First-principles data

- Hg2As3Cl (C2/c): r2SCAN+rVV10 mean Bader charge (Hg) 0.29 e, mean Bader charge (As) 0.03 e, mean Bader charge (Cl) -0.68 e
- NbVIr2Sn2 (Pm, no. 6): r2SCAN meta-GGA mean Bader charge (Nb) 1.40 e, mean Bader charge (V) 1.24 e, mean Bader charge (Ir) -1.76 e, mean Bader charge (Sn) 0.44 e
- NaTlSr2I6 (R3, no. 146): r2SCAN+rVV10 mean Bader charge (Na) 0.87 e, mean Bader charge (Tl) 0.59 e, mean Bader charge (Sr) 1.56 e, mean Bader charge (I) -0.76 e
- Ca3PdAu8 (R3m, no. 160): r2SCAN meta-GGA mean Bader charge (Ca) 1.45 e, mean Bader charge (Pd) -0.30 e, mean Bader charge (Au) -0.50 e